Computed values

[r2SCAN] InGaZnO4 with an amorphous structure, Ga atom (with a share of the trapped electrons; neighbours O at 1.86, 1.90 and 1.94 Å; nearest metal Ga at 2.46 Å; 5.19 Å from the defect) at an O vacancy holding one H (charge -1; as H on metal; the missing O was bonded to 2 In and 2 Zn; nearest metals In at 2.0 Å, Zn at 2.0 Å, In at 2.5 Å, Zn at 2.8 Å and Ga at 3.6 Å) (remark: a learned potential made the glass; it may ionize in a larger cell; metals trap two of the electrons, and in HSE06 such forms are almost never as stable as charge +1): gain of s electrons in the atom's sphere (relative to the same atom without the defect) = 0.08
[r2SCAN] a-InGaO (In:Ga = 1:2), In atom (with a share of the trapped electrons; neighbours O at 2.13, 2.24 and 2.28 Å; nearest metal In at 2.94 Å; 1.91 Å from the defect) at an O vacancy (charge 0; the missing O was bonded to 4 In; nearest metals In at 1.9 Å, In at 2.1 Å, In at 2.2 Å, Ga at 3.3 Å and In at 3.6 Å) (remark: a learned potential made the glass): gain of s electrons in the atom's sphere (relative to the same atom without the defect) = 0.21
[r2SCAN] amorphous multicomponent oxide with In, Ga and Zn cations in a mole ratio of 2:3:1, Ga atom (with a share of the trapped electrons; neighbours O at 1.89, 1.90 and 1.93 Å; nearest metal In at 2.60 Å; 2.55 Å from the defect) at interstitial H (charge -1; as a hydroxyl; nearest metals Ga at 2.5 Å, In at 2.5 Å, Ga at 2.6 Å, Ga at 3.0 Å and Ga at 3.0 Å) (remark: a learned potential made the glass; it may ionize in a larger cell; metals trap two of the electrons, and in HSE06 such forms are almost never as stable as charge +1): gain of s electrons in the atom's sphere (relative to the same atom without the defect) = 0.10
[r2SCAN] a-InZnO (In:Zn = 1:3), In atom (with a share of the trapped electrons; neighbours O at 2.20, 2.25, 2.26, 2.27 and 2.38 Å; nearest metal Zn at 2.72 Å; 2.13 Å from the defect) at an O vacancy holding one H (charge -1; as H on metal; the missing O was bonded to 1 In and 3 Zn; nearest metals Zn at 1.5 Å, Zn at 2.0 Å, Zn at 2.1 Å, In at 2.1 Å and In at 3.5 Å) (remark: a learned potential made the glass; it may ionize in a larger cell; metals trap two of the electrons, and in HSE06 such forms are almost never as stable as charge +1): gain of s electrons in the atom's sphere (relative to the same atom without the defect) = 0.08
[r2SCAN] a-InZnO (In:Zn = 1:1), In atom (with a share of the trapped electrons; neighbours O at 2.08, 2.14 and 2.23 Å; nearest metal In at 2.83 Å; 1.76 Å from the defect) at an O vacancy (charge 0; the missing O was bonded to 3 In; nearest metals In at 1.8 Å, In at 1.9 Å, In at 2.7 Å, Zn at 3.0 Å and Zn at 3.3 Å) (remark: a learned potential made the glass): gain of s electrons in the atom's sphere (relative to the same atom without the defect) = 0.10
[r2SCAN] amorphous In-Ga-Zn oxide (In:Ga:Zn = 1:4:1), In atom (with a share of the trapped electrons; neighbours O at 2.10, 2.12, 2.16 and 2.35 Å; nearest metal Ga at 2.74 Å; 1.77 Å from the defect) at an O vacancy holding one H (charge -1; as H on metal; the missing O was bonded to 1 In and 2 Ga; nearest metals Ga at 1.7 Å, In at 1.8 Å, Ga at 2.3 Å, Ga at 3.2 Å and Ga at 3.3 Å) (remark: a learned potential made the glass; metals trap two of the electrons, and in HSE06 such forms are almost never as stable as charge +1): gain of s electrons in the atom's sphere (relative to the same atom without the defect) = 0.10
[r2SCAN] amorphous multicomponent oxide with In, Ga and Zn cations in a mole ratio of 5:1:6, In atom (with a share of the trapped electrons; neighbours O at 2.12, 2.14 and 2.25 Å; nearest metal In at 2.98 Å; 2.99 Å from the defect) at an O vacancy holding one H (charge -1; as H on metal; the missing O was bonded to 1 In, 1 Ga and 1 Zn; nearest metals Ga at 1.8 Å, Zn at 2.1 Å, In at 2.7 Å, In at 3.0 Å and Zn at 3.0 Å) (remark: a learned potential made the glass; it may ionize in a larger cell; metals trap two of the electrons, and in HSE06 such forms are almost never as stable as charge +1; includes a lasting rearrangement of the glass): gain of s electrons in the atom's sphere (relative to the same atom without the defect) = 0.26
[r2SCAN] amorphous multicomponent oxide with In, Ga and Zn cations in a mole ratio of 4:2:3, Ga atom (with a share of the trapped electrons; neighbours O at 1.88, 1.89 and 1.95 Å; nearest metal Ga at 2.77 Å; 1.53 Å from the defect) at an O vacancy (charge 0; the missing O was bonded to 2 In and 2 Ga; nearest metals Ga at 1.5 Å, Ga at 1.9 Å, In at 2.4 Å, In at 2.5 Å and Zn at 3.5 Å) (remark: a learned potential made the glass; it may ionize in a larger cell): gain of s electrons in the atom's sphere (relative to the same atom without the defect) = 0.09
[r2SCAN] amorphous multicomponent oxide with In, Ga and Zn cations in a mole ratio of 2:1:1, Zn atom (with a share of the trapped electrons; neighbours O at 2.00, 2.00 and 2.02 Å; nearest metal In at 2.85 Å; 1.43 Å from the defect) at an O vacancy (charge 0; the missing O was bonded to 2 In, 1 Ga and 1 Zn; nearest metals Zn at 1.4 Å, In at 2.3 Å, In at 2.4 Å, Ga at 2.4 Å and Zn at 3.5 Å) (remark: a learned potential made the glass; it may ionize in a larger cell): gain of s electrons in the atom's sphere (relative to the same atom without the defect) = 0.10
[r2SCAN] a-GaZnO (Ga:Zn = 5:1), Ga atom (with a share of the trapped electrons; neighbours O at 1.89, 1.98 and 2.05 Å; nearest metal Ga at 2.48 Å; 1.66 Å from the defect) at an O vacancy holding one H (charge -1; as H on metal; the missing O was bonded to 3 Ga; nearest metals Ga at 1.5 Å, Ga at 1.7 Å, Ga at 2.1 Å, Ga at 3.2 Å and Ga at 3.4 Å) (remark: a learned potential made the glass; metals trap two of the electrons, and in HSE06 such forms are almost never as stable as charge +1): gain of s electrons in the atom's sphere (relative to the same atom without the defect) = 0.16
[r2SCAN] amorphous multicomponent oxide with In, Ga and Zn cations in a mole ratio of 1:2:1, Zn atom (with a share of the trapped electrons; neighbours O at 1.89, 1.98 and 2.04 Å; nearest metal Ga at 2.38 Å; 3.44 Å from the defect) at an O vacancy holding one H (charge -1; as H on metal; the missing O was bonded to 1 In, 2 Ga and 1 Zn; nearest metals Zn at 1.8 Å, In at 2.2 Å, Ga at 2.4 Å, Ga at 3.1 Å and Zn at 3.4 Å) (remark: a learned potential made the glass; it may ionize in a larger cell; metals trap two of the electrons, and in HSE06 such forms are almost never as stable as charge +1): gain of s electrons in the atom's sphere (relative to the same atom without the defect) = 0.11
[r2SCAN] Ga2O3 with an amorphous structure, Ga atom (with a share of the trapped electrons; neighbours O at 1.87 and 1.94 Å; nearest metal Ga at 2.49 Å; 3.2 Å from the defect) at interstitial H (charge -1; as a hydroxyl; nearest metals Ga at 2.4 Å, Ga at 2.4 Å, Ga at 2.8 Å, Ga at 3.2 Å and Ga at 3.4 Å) (remark: a learned potential made the glass; metals trap two of the electrons, and in HSE06 such forms are almost never as stable as charge +1; includes a lasting rearrangement of the glass): gain of s electrons in the atom's sphere (relative to the same atom without the defect) = 0.26
[r2SCAN] amorphous multicomponent oxide with In, Ga and Zn cations in a mole ratio of 4:1:1, In atom (with a share of the trapped electrons; neighbours O at 2.10, 2.22, 2.28 and 2.31 Å; nearest metal Ga at 2.90 Å; 1.8 Å from the defect) at an O vacancy (charge 0; the missing O was bonded to 3 In and 1 Ga; nearest metals Ga at 1.5 Å, In at 1.8 Å, In at 2.3 Å, In at 2.8 Å and In at 3.8 Å) (remark: a learned potential made the glass): gain of s electrons in the atom's sphere (relative to the same atom without the defect) = 0.12
[r2SCAN] a-InZnO (In:Zn = 1:2), In atom (with a share of the trapped electrons; neighbours O at 2.10, 2.15, 2.25 and 2.30 Å; nearest metal In at 2.84 Å; 1.83 Å from the defect) at an O vacancy (charge 0; the missing O was bonded to 4 In; nearest metals In at 1.7 Å, In at 1.8 Å, In at 2.5 Å, Zn at 2.9 Å and In at 2.9 Å) (remark: a learned potential made the glass; includes a lasting rearrangement of the glass): gain of s electrons in the atom's sphere (relative to the same atom without the defect) = 0.08
[r2SCAN] a-InGaO (In:Ga = 3:1), In atom (with a share of the trapped electrons; neighbours O at 2.07, 2.09 and 2.20 Å; nearest metal In at 2.71 Å; 3.1 Å from the defect) at an O vacancy holding one H (charge -1; as H on metal; the missing O was bonded to 3 In and 1 Ga; nearest metals In at 2.0 Å, Ga at 2.1 Å, In at 2.5 Å, In at 3.3 Å and In at 3.6 Å) (remark: a learned potential made the glass; it may ionize in a larger cell; metals trap two of the electrons, and in HSE06 such forms are almost never as stable as charge +1; includes a lasting rearrangement of the glass): gain of s electrons in the atom's sphere (relative to the same atom without the defect) = 0.23
[r2SCAN] amorphous multicomponent oxide with In, Ga and Zn cations in a mole ratio of 2:1:2, Ga atom (with a share of the trapped electrons; neighbours O at 1.87, 1.92 and 2.12 Å; nearest metal In at 2.72 Å; 1.56 Å from the defect) at an O vacancy holding one H (charge -1; as H on metal; the missing O was bonded to 3 In and 1 Ga; nearest metals Ga at 1.6 Å, In at 2.2 Å, In at 2.4 Å, In at 2.5 Å and Ga at 3.4 Å) (remark: a learned potential made the glass; it may ionize in a larger cell; metals trap two of the electrons, and in HSE06 such forms are almost never as stable as charge +1; includes a lasting rearrangement of the glass): gain of s electrons in the atom's sphere (relative to the same atom without the defect) = 0.23